Calculated properties

At the DFT-r2SCAN level, the O(F)–F(i) complex in fluorite CaF2 (defect charge of 0) (remark: such values missed their lab check, which had only other elements; the ground state's spin is unsure) shows an initial-state Ca 2p core-level binding energy shift relative to the pristine crystal for an atom 3.4 Å from the defect center of 0.26 eV, an initial-state F 1s core-level binding energy shift relative to the pristine crystal for an atom 3.7 Å from the defect center of -0.03 eV, an initial-state Ca 2p core-level binding-energy shift relative to the perfect crystal, averaged over 2 atoms 4.5 Å from the defect center of -0.15 eV and an initial-state F 1s core-level binding energy shift relative to the pristine crystal for an atom 5.7 Å from the defect center of 0.15 eV.